Formula & Symmetry & Case & Method & Remark & Result \\
\hline
non-crystalline InGaZnO4 & - & O atom (neighbours Ga at 1.91 Å (which has 5 O), In at 2.11 Å (5 O), In at 2.15 Å (6 O); 2.41 Å from the defect) at an O vacancy (charge 0; the missing O was bonded to 1 In and 3 Ga; nearest metals Ga at 1.8 Å, Ga at 2.3 Å, Ga at 2.3 Å, In at 2.4 Å and Ga at 3.6 Å), 1 eV line broadening, absolute energy scale set by the measured peak of ZnO & LAK with a full core hole on r²SCAN geometries & such values missed their lab check; a learned potential made the glass; it may ionize in a larger cell & O K-edge XANES peak energy (peak 5 of 5) 544.9 eV \\
cubic LiRuGa2 & Fm-3m & - & TASK & not checked against measurements & S_F, summed over both spins 34.8 Å⁻²; v_F (Fermi-surface average) 8.66 ×10⁵ m/s; g(E_F), electronic density of states per atom at the Fermi level 0.363 states/(eV atom) \\